Computed values

At the rev-vdW-DF2 level, SiC [R3m] shows a DOS within ~0.2 eV of EF of 0.209 states/eV per atom.
At the rev-vdW-DF2 level, delta-TiN (uniaxially strained by -0.75% along [111]) shows a DOS within ~0.2 eV of EF of 0.419 states/eV per atom, a Fermi velocity averaged over the Fermi surface of 7.052 10⁵ m/s, an E_strained − E_unstrained of 0.677 meV per atom and a tension-positive uniaxial stress of -3.145 GPa.
At the PBEsol+U level, ScV2CoH6 [Amm2] shows a DOS within ~0.2 eV of EF of 0.500 states/eV per atom.
According to PBE+D3(BJ), TaWS2Se2 [P3m1] (at p = 4 GPa) has a DOS within ~0.2 eV of EF of 0.435 states/eV per atom.
According to r2SCAN, Au2BiCl [R3m] has a DOS within ~0.2 eV of EF of 0.262 states/eV per atom and a Fermi velocity averaged over the Fermi surface of 6.429 10⁵ m/s.
At the PBE level, a sheet of Ga2SeTe2 (on the lattice of Sc2SeTe2) shows a DOS within ~0.2 eV of EF of 0.486 states/eV per atom.
At the LDA level, HfNb3Si4 [Pm] (under uniaxial strain of +2.4% in the [100] direction, other dimensions fixed) shows a DOS within ~0.2 eV of EF of 0.543 states/eV per atom.
At the r2SCAN level, AlMoGeN [P-6m2] (at 1.5 GPa) shows a DOS within ~0.2 eV of EF of 0.470 states/eV per atom.
At the MS2 level, SnSi4C2Ge3 [Cm] shows a DOS within ~0.2 eV of EF of 0.036 states/eV per atom.
At the r2SCAN level, 1T-TiSe2 [P-3m1] shows a DOS within ~0.2 eV of EF of 0.244 states/eV per atom and a Fermi velocity averaged over the Fermi surface of 3.917 10⁵ m/s.
According to r2SCAN, Al4Sb3N [P-43m] has a DOS within ~0.2 eV of EF of 0.271 states/eV per atom.
According to PBE, CoPtSi4 [P4/mmm] (cell parameters taken from CoNiSi4) has a DOS within ~0.2 eV of EF of 0.180 states/eV per atom.
According to LDA, RbAgF3 [Pm-3m] (uniaxially strained by +0.5% along [111]) has a DOS within ~0.2 eV of EF of 0.257 states/eV per atom, an E_strained − E_unstrained of 0.046 meV per atom and a tension-positive uniaxial stress of 0.213 GPa.
According to PBE, Sn2Si3 [Cm] has a DOS within ~0.2 eV of EF of 0.049 states/eV per atom.
According to LDA, WReTe4 [P-6m2] (at p = 1.5 GPa) has a DOS within ~0.2 eV of EF of 0.625 states/eV per atom.
At the PBE level, a two-dimensional structure of HfSeTe shows a DOS within ~0.2 eV of EF of 0.171 states/eV per atom.
According to r2SCAN, hcp Ru (remark: doubtful) has a DOS within ~0.2 eV of EF of 0.762 states/eV per atom.
According to LDA, Pb2PH [P3m1] has a DOS within ~0.2 eV of EF of 0.262 states/eV per atom and a Fermi velocity averaged over the Fermi surface of 6.208 10⁵ m/s.
At the r²SCAN+D3(BJ)-ATM+SOC level, CuSbTe2 [R-3m] shows a DOS within ~0.2 eV of EF of 0.330 states/eV per atom and a Fermi velocity averaged over the Fermi surface of 8.403 10⁵ m/s.
According to r2SCAN, WMoAs2I2 [P-6m2] has a DOS within ~0.2 eV of EF of 1.025 states/eV per atom.
At the PBEsol level, Zn3P2 [Pn-3m] shows a DOS within ~0.2 eV of EF of 0.132 states/eV per atom.
At the r2SCAN level, Se [Pbam] (remark: doubtful) shows a DOS within ~0.2 eV of EF of 0.495 states/eV per atom and a Fermi velocity averaged over the Fermi surface of 8.536 10⁵ m/s.
According to WC, Al2PSb [P4/mmm] has a DOS within ~0.2 eV of EF of 0.480 states/eV per atom and a Fermi velocity averaged over the Fermi surface of 6.114 10⁵ m/s.
According to PBEsol, Sb2MnFeO6 [R3] has a DOS within ~0.2 eV of EF of 0.344 states/eV per atom, a spin polarisation near the Fermi level of -100 % and a max. atomic spin moment ms of 3.623 Bohr magnetons.